DFT results

DFT-HSE06 run on wurtzite GaN (P63mc), Mn on Ga's site next to S on N's site, in its lowest form at each charge (remark: its two charges lie on unlike sites or axes; not checked against measurements) finished: thermodynamic transition level ε(+1/0) relative to the valence band maximum at a hydrostatic volumetric strain of -1.5% = 1.280 eV, thermodynamic transition level ε(+1/0) relative to the valence band maximum at a hydrostatic volumetric strain of +1.5% = 1.201 eV, ε(+1/0) − E_VBM at -2% biaxial (001) strain = 1.219 eV, ε(+1/0) − E_VBM at +2% biaxial (001) strain = 1.139 eV, thermodynamic transition level (+1/0) relative to the valence band maximum, uniaxial stress along [100] giving -1% strain, energetically preferred orientation = 1.221 eV, thermodynamic transition level (+1/0) relative to the valence band maximum, uniaxial stress along [100] giving +1% strain, energetically preferred orientation = 1.240 eV
DFT-HSE06 run on ordered Hf₀.₅Zr₀.₅O₂ (Pc), C_{O}-W_{Hf} pair, ordered phase of the alloy, minimum-energy defect configuration at each q (remark: the supercell may bias an open shell's anisotropy; its two charges lie on unlike sites or axes; not checked against measurements) finished: thermodynamic transition level ε(0/-1) relative to the valence band maximum at a hydrostatic volumetric strain of -1.5% = 4.269 eV, thermodynamic transition level ε(0/-1) relative to the valence band maximum at a hydrostatic volumetric strain of +1.5% = 4.103 eV, ε(0/-1) − E_VBM at -2% biaxial (001) strain = 4.324 eV, (0/-1) charge transition level above the VBM at -1% strain under uniaxial stress along [100] = 4.181 eV, (0/-1) charge transition level above the VBM at +1% strain under uniaxial stress along [100] = 4.181 eV
DFT-HSE06 run on m-HfO₂, Sr_{Hf}-V_{O} pair, minimum-energy configuration at every charge state (remark: the supercell may bias an open shell's anisotropy; not checked against measurements) finished: thermodynamic transition level ε(-1/-2) relative to the valence band maximum at a hydrostatic volumetric strain of -1.5% = 4.983 eV, thermodynamic transition level ε(-1/-2) relative to the valence band maximum at a hydrostatic volumetric strain of +1.5% = 4.905 eV, ε(-1/-2) − E_VBM at -2% biaxial (001) strain = 5.111 eV, ε(-1/-2) − E_VBM at +2% biaxial (001) strain = 4.813 eV, (-1/-2) charge transition level above the VBM at -1% strain under uniaxial stress along [100] = 4.985 eV, (-1/-2) charge transition level above the VBM at +1% strain under uniaxial stress along [100] = 4.889 eV
DFT-HSE06 run on cubic BN (F-43m), S_{N}-V_{B} pair, minimum-energy configuration at every charge state (remark: not checked against measurements) finished: thermodynamic transition level ε(-1/-2) relative to the valence band maximum at a hydrostatic volumetric strain of -1.5% = 3.511 eV, thermodynamic transition level ε(-1/-2) relative to the valence band maximum at a hydrostatic volumetric strain of +1.5% = 3.305 eV, thermodynamic transition level -1/-2 above the valence band edge for -2% biaxial strain on (001), in the most stable defect orientation = 3.530 eV, thermodynamic transition level -1/-2 above the valence band edge for +2% biaxial strain on (001), in the most stable defect orientation = 3.028 eV, thermodynamic transition level (-1/-2) relative to the valence band maximum, uniaxial stress along [110] giving -1% strain, energetically preferred orientation = 3.459 eV, thermodynamic transition level (-1/-2) relative to the valence band maximum, uniaxial stress along [110] giving +1% strain, energetically preferred orientation = 3.349 eV